First-principles data

crystal, space group, case, method, remark, result
La2HfSe5, Pnma, at 600 K, r²SCAN, -, phonon thermal conductivity (κph) 0.78 W/m·K; isotopically pure lattice thermal conductivity 0.79 W/m·K; κL at 100 nm grain size 0.72 W/m·K; phonon thermal diffusivity 0.48 mm²/s; volumetric specific heat at constant volume 1.64 MJ/(m³ K); anharmonic phonon line width in % of frequency (heat-capacity-weighted average) 3.9
Ba3InAs3, Pnma, -, r2SCAN+rVV10 and r2SCAN, -, average energy of the polar longitudinal-optic modes 20 meV
BaCuS3, P21, -, r2SCAN+rVV10, -, Ba-projected ⟨ωph⟩ 82 cm^-1; Cu-projected ⟨ωph⟩ 145 cm^-1; S-projected ⟨ωph⟩ 225 cm^-1
InSSeY, P-6m2, -, r2SCAN+rVV10, -, square root of the c-axis mean-square displacement (MSD) of S at 298 K 0.104 Å; S RMS displacement ⊥ c at 298 K 0.101 Å
Nb2Ru3Ge2, R3m, -, r²SCAN, -, ε∞ 27.5; lattice contribution to the static dielectric constant 28.4; optical index n 5.24; optical birefringence 0.108; reflectance in the transparent region below the gap 0.462; αel 23.8 Å³ per formula unit
AsInTeZn, R3m, 300 K, r2SCAN+rVV10, -, phonon thermal conductivity (κph) 12 W/m·K; isotopically pure lattice thermal conductivity 13 W/m·K; κL at 100 nm grain size 5.2 W/m·K; phonon thermal diffusivity 8.8 mm²/s; volumetric specific heat at constant volume 1.41 MJ/(m³ K); anharmonic phonon line width in % of frequency (heat-capacity-weighted average) 1.6
InS2Sc4, Cmcm, -, r²SCAN, -, "resistivity temperature coefficient α at room temperature 0.37 % per K; 77 K resistivity 9.6 uOhm cm; ρ_wire (8 nm, 300 K, best of three axes) 53 uOhm cm; current-weighted average electron MFP ⟨ℓ⟩ at room temperature 3.5 nm; Drude scattering time τ at room temperature 10 fs; electronic thermal conductivity κe at room temperature estimated using the Wiedemann-Franz law 12 W/m·K"
Ba8HfO24Ti7, I4mm, -, r²SCAN, -, largest purely electronic Pockels coefficient rel 1.73 pm/V
Fe5O8, C2/m, -, r2SCAN+U, -, root-mean-square displacement of Fe along one axis at 0 K 0.040 Å; root-mean-square displacement of O along one axis at 0 K 0.055 Å
LaCu3O4, Pm-3n, -, r²SCAN, "may be too low, without LO-TO splitting", largest phonon frequency in the Brillouin zone 562 cm^-1
Li4O4Ti, Cmcm, n-type conduction, HSE06 + spin-orbit coupling, "The electrons are so heavy that they may hop rather than move in bands, which the calculation assumes", largest ratio of power factor to scattering time at room temperature 10 ×10¹⁰ W/(m K² s); largest ratio of power factor to scattering time at 600 K 12 ×10¹⁰ W/(m K² s); largest ratio of power factor to scattering time at 900 K 12 ×10¹⁰ W/(m K² s)
Ca3S2Te, P-3m1, -, r2SCAN+rVV10 and r2SCAN, -, strongest infrared line wavenumber 212 cm^-1; highest infrared intensity among the vibrational modes 1499 km/mol; summed IR intensity ΣI_IR 2407 km/mol; maximum polar LO phonon wavenumber 321 cm^-1
Sn3GeO8, Immm, at 300 K, r²SCAN, -, phonon thermal conductivity (κph) 27 W/m·K; isotopically pure lattice thermal conductivity 28 W/m·K; κL at 100 nm grain size 15 W/m·K; phonon thermal diffusivity 10 mm²/s; volumetric specific heat at constant volume 2.66 MJ/(m³ K); anharmonic phonon line width in % of frequency (heat-capacity-weighted average) 1.0
AgPt5Si, P4/mmm, -, PBEsol + spin-orbit coupling, -, EPC constant λ 0.28; share of the total EPC constant due to the three lowest-frequency phonon branches 29 %; Tc 0.00 K; Tc (anisotropic) 0.00 K; electronic specific heat coefficient γ including electron-phonon enhancement 13 mJ/(K² mol of formula units); N(EF) for both spins 0.60 per eV per atom
GeN2Sr, C2/c, 600 K, r²SCAN, -, cubic anharmonicity of the forces at classical thermal amplitudes as a percentage of the harmonic term 20; percent 4-phonon contribution to τ⁻¹ of heat-carrying phonons 23; wave-like tunneling share of κL in percent 31
K3AuO, Pm-3m, electrons, HSE06 + spin-orbit coupling, -, 300 K Seebeck coefficient when doped to 1e+18 carriers per cubic centimeter -481 μV K⁻¹; 300 K Seebeck coefficient when doped to 1e+19 carriers per cubic centimeter -286 μV K⁻¹; 300 K Seebeck coefficient when doped to 1e+20 carriers per cubic centimeter -116 μV K⁻¹; 300 K Seebeck coefficient when doped to 1e+21 carriers per cubic centimeter -31 μV K⁻¹